| Formula | System | Functional | Remark | Enthalpy at 298 K relative to the separated reactants [kJ/mol] |
|---|---|---|---|---|
| product complex (PC) for the ligand exchange IrF6(g) + AlH3(g) → IrHF5(g) + AlH2F(g) | spin quartet | PW6B95-D3(BJ)//ωB97X-D3(BJ) | not checked against measurements; a structure keeps a stray imaginary mode; strong spin-orbit coupling is left out | -486.7 |
| pre-reaction complex for the gas-phase abstraction reaction TiI4 + CH3 → TiI3 + CH3I | spin-1/2 state | PBE0-D3(BJ)//ωB97X-D3(BJ) | not checked against measurements | -4.7 |
| an intermediate of the gas-phase ligand exchange MoOCl3 + AlI3 → MoOCl2I + AlClI2 | doublet, with both the old and the new bonds | PBE0-D3(BJ)//ωB97X-D3(BJ) | not checked against measurements | -120.0 |
| ligand-exchange intermediate for YCl3(g) + Al(CH3)3(g) → Y(CH3)Cl2(g) + Al(CH3)2Cl(g) | on the singlet surface, new bonds made with the old ones still present | r2SCAN-D4//ωB97X-D3(BJ) | not checked against measurements | -141.2 |
| product complex (PC) for the ligand exchange WO2Cl2(g) + AlH3(g) → WH(O)2Cl(g) + AlH2Cl(g) | S = 0 | PBE0-D3(BJ)//ωB97X-D3(BJ) | not checked against measurements | -152.8 |
| product complex of the gas-phase reaction MoOCl4 + Si(OCH3)(OSiH3)3 → MoO(OSi(OSiH3)3)Cl3 + CH3Cl | singlet; second reactant: a molecular model of a methoxy group; surface modeled: silica | ωB97M-V//ωB97X-D3(BJ) | not checked against measurements | -89.9 |
| product complex (PC) for the ligand exchange RhCl3(g) + Zn(C2H5)2(g) → Rh(C2H5)Cl2(g) + Zn(C2H5)Cl(g) | S = 0 | ωB97M-V//ωB97X-D3(BJ) | not checked against measurements; a ground state's spin is unsure | -351.3 |
| exit-channel complex of the gas-phase Ni(CH2CHCH2)2 + Si2H6 → Ni(CH2CHCH2)(SiH3) + SiH3CH2CHCH2 silylation | S = 0 | r2SCAN-D4//ωB97X-D3(BJ) | not checked against measurements | -56.7 |
| product complex of the gas-phase ligand exchange Ru(CH3)Cp(CO)2 + BH3 → RuHCp(CO)2 + BH2CH3 | S = 0 | PBE0-D3(BJ)//ωB97X-D3(BJ) | not checked against measurements | -121.1 |
| pre-reaction complex of the gas-phase silylation RuCl2(CO)3 + SiH4 → Ru(SiH3)Cl(CO)3 + HCl | S = 0 | r2SCAN-D4//ωB97X-D3(BJ) | not checked against measurements | -47.6 |
| entrance-channel complex of the gas-phase WOCl4 + N2H4 → W(NH2NH)(OH)Cl4 addition | S = 0 | ωB97M-V//ωB97X-D3(BJ) | not checked against measurements | -83.1 |
| the reactant complex of the gas-phase addition MoO2Br2 + NH3 → Mo(NH2O)(OH)Br2 | singlet | PW6B95-D3(BJ)//ωB97X-D3(BJ) | not checked against measurements | -60.7 |
| reactant complex of the gas-phase ligand exchange Ir(acac)(CO)2 + AlCl3 → IrCl(CO)2 + Al(acac)Cl2 | singlet; acac: acetylacetonate | r2SCAN-D4//ωB97X-D3(BJ) | not checked against measurements | -98.7 |
| the reactant complex of the gas-phase protolysis InF3 + HCl → InClF2 + HF | singlet | PBE0-D3(BJ)//ωB97X-D3(BJ) | not checked against measurements | -48.3 |
| reactant complex of the gas-phase reaction Hf(CH3O)(MeCp)2(CH3) + B(OH)(OSiH3)2 → Hf(OB(OSiH3)2)(CH3O)(MeCp)(CH3) + MeCpH | singlet; second reactant: a molecular model of boron's hydroxyl; surface modeled: silica; MeCpH: 1-methylcyclopentadiene | ωB97M-V//ωB97X-D3(BJ) | not checked against measurements | -69.1 |
| reactant complex of the gas-phase protolysis Al(CH3CH(CH3)O)(CH3)2 + HCOOH → Al(CH3CH(CH3)O)(HCOO)(CH3) + CH4 | S = 0 | ωB97M-V//ωB97X-D3(BJ) | not checked against measurements | -74.0 |